Computed values

Calculations on the VRhO4(0 0 1) surface in P21, #4 (on: cation) with r²SCAN+U yield an energy change upon CO adsorption on a metal or metalloid ion of -1.90 eV, an energy change upon H2O adsorption on a metal or metalloid ion of -1.77 eV and a CO adsorption energy minus H2O adsorption energy on a metal/metalloid cation of -0.13 eV. With r²SCAN+U, we obtain for the Mn5O8(1 0 0) surface in C2/m, #12 (on: cation) an energy change upon CO adsorption on a metal or metalloid ion of -0.56 eV, an energy change upon H2O adsorption on a metal or metalloid ion of -0.95 eV and a CO adsorption energy minus H2O adsorption energy on a metal/metalloid cation of 0.38 eV. With r²SCAN+U, we obtain for the Ti10O13(0 1 0) surface in C2/m, #12 (on: cation) an energy change upon CO adsorption on a metal or metalloid ion of -1.48 eV, an energy change upon H2O adsorption on a metal or metalloid ion of -0.83 eV and a CO adsorption energy minus H2O adsorption energy on a metal/metalloid cation of -0.65 eV. Calculations on the VCoCuO4(1 0 -1) surface in Cmcm, #63 (on: cation) with r²SCAN+U yield an energy change upon CO adsorption on a metal or metalloid ion of -0.88 eV, an energy change upon H2O adsorption on a metal or metalloid ion of -0.97 eV and a CO adsorption energy minus H2O adsorption energy on a metal/metalloid cation of 0.10 eV. Calculations on the ilmenite-type TiNiO3(10-14) surface (on: cation) with r2SCAN meta-GGA yield an energy change upon CO adsorption on a metal or metalloid ion of -0.82 eV. Calculations on the Co3Ni2Li5O10(1 3 2) surface in P-1, #2 (on: cation) with r2SCAN meta-GGA yield an energy change upon CO adsorption on a metal or metalloid ion of -1.17 eV, an energy change upon H2O adsorption on a metal or metalloid ion of -0.79 eV and a CO adsorption energy minus H2O adsorption energy on a metal/metalloid cation of -0.38 eV. Calculations on the (10-11) surface of Nb2O3 in R-3 (on: cation) with r2SCAN meta-GGA yield an energy change upon CO adsorption on a metal or metalloid ion of -0.94 eV. With r²SCAN+U, we obtain for the TiNiCu2O4(0 0 1) surface in P2/c, #13 (on: cation) an energy change upon CO adsorption on a metal or metalloid ion of -0.36 eV, an energy change upon H2O adsorption on a metal or metalloid ion of -0.89 eV and a CO adsorption energy minus H2O adsorption energy on a metal/metalloid cation of 0.53 eV. With r²SCAN+U, we obtain for the V3Ni2CuSr2O12(1 0 0) surface in C2/c, #15 (on: cation) an energy change upon CO adsorption on a metal or metalloid ion of -1.17 eV. With r2SCAN meta-GGA, we obtain for the Ca6Zr7TcB14O42(12-32) surface in R-3, #148 (on: cation) an energy change upon CO adsorption on a metal or metalloid ion of -2.04 eV, an energy change upon H2O adsorption on a metal or metalloid ion of -0.93 eV and a CO adsorption energy minus H2O adsorption energy on a metal/metalloid cation of -1.12 eV. With r2SCAN meta-GGA, we obtain for the In3IrB4O12(1 -2 1) surface in P-1, #2 (on: cation) an energy change upon CO adsorption on a metal or metalloid ion of -3.15 eV, an energy change upon H2O adsorption on a metal or metalloid ion of -1.94 eV and a CO adsorption energy minus H2O adsorption energy on a metal/metalloid cation of -1.22 eV. With r²SCAN+U, we obtain for the OsCeRa2O6(1 0 0) surface in Fm-3m, #225 (on: cation) an energy change upon CO adsorption on a metal or metalloid ion of -1.25 eV, an energy change upon H2O adsorption on a metal or metalloid ion of -0.81 eV and a CO adsorption energy minus H2O adsorption energy on a metal/metalloid cation of -0.44 eV.